Computed values

We ran PBEsol+D3(BJ) on MgCu2SiS2TeSe (space group Cm) and found that its enthalpy of mixing ΔH_mix from the Fmm2 end members MgCu2SiS2Se2 and MgCu2SiS2Te2 is 2.080 meV atom⁻¹.